DFT results

Task: estimate the r2SCAN meta-GGA result for the V_K^{0} defect (next to 3 As, 3 K and 3 Rb) in K5RbAs2 [#156] (supercell of 24 atoms).
Answer: total magnetization of the cell 1 Bohr magnetons and largest local spin magnetic moment μ_spin 0.234 Bohr magnetons

Q: What does HSE06 hybrid DFT give for AgAuLaGe2 [#119]?
A: The electronic DOS in a window of about ±0.2 eV centered on the Fermi energy is 0.220 states/eV per atom.

Task: estimate the r2SCAN+rVV10 result for the F_S defect in a sheet of In2TeS (1 in every 9 substituted) (remark: doubtful).
Answer: total magnetization of the cell 0.500 Bohr magnetons and largest local spin magnetic moment μ_spin 0.024 Bohr magnetons

Q: What does HSEsol give for the Ti_Ta defect (site 2 of 2) in Ta4ZrC5 [#139] (1 in every 20 substituted)?
A: The electronic DOS in a window of about ±0.4 eV centered on the Fermi energy is 0.246 states/eV per atom.

Q: What does vdW-DF give for Mg5SSe4 [#71] (remark: doubtful)?
A: The electron effective mass m* is 0.30 m0.

Task: estimate the DFT (PBEsol) result for the (110) BNbO4 surface [#216] (5.4 Å thick film).
Answer: ionization potential 5.24 eV

Task: estimate the r2SCAN meta-GGA result for GeSiCSn [#25].
Answer: volume 18.4 Å³/atom

Q: What does HSE06 hybrid DFT give for the (110) surface of AuCu2Zn [Pmm2] (4.3 Å film) (remark: doubtful)?
A: The work function is 4.56 eV.

Q: What does SOGGA give for the V_Mg^{0} defect (site 1 of 2) in SnPb2Mg2S5 [#160] (supercell of 30 atoms)?
A: The calculated largest eigenvalue gap in the neighborhood of the Fermi level is 0.722 eV and the calculated HOMO-LUMO energy gap ΔEHL is 0.185 eV.

Task: estimate the DFT (PBEsol) result for Mn substituting for Co in Fe2Co [I4/mmm] (1 in 9) (remark: doubtful).
Answer: total magnetization of the cell 60.89 Bohr magnetons

Task: estimate the DFT (PBEsol) result for the (110) NbFr2Br6 surface [#225] (11.4 Å thick film).
Answer: surface energy per unit area 0.10 J/m^2

Task: estimate the HISS+SOC result for the (11-20) AuLiC2 surface [#187] (5.6 Å thick film).
Answer: calculated min. direct gap 2.661 eV